DFT results

Calculations on the Ca<sub>Hf</sub>–N<sub>O</sub> center in monoclinic hafnium oxide (space group P2<sub>1</sub>/c) (charge +2, spin 1/2, on the O site with 3 Hf at a mean 2.08 Å, about C1 symmetry, nucleus: O with 3 Hf at 2.05 to 2.12 Å, 2.59 Å from the atom with the most spin) with PBEsol on HSE06 geometries yield an a<sub>iso</sub>(¹⁷O) of -3.85 MHz, a ¹⁷O anisotropic HFCC A<sub>aniso</sub> (A∥ = A<sub>iso</sub> + 2A_aniso) of -4.66 MHz, a ¹⁷O quadrupole coupling constant of -0.78 MHz and a N↑ − N↓ in the atom's Voronoi cell of 0.028 electrons.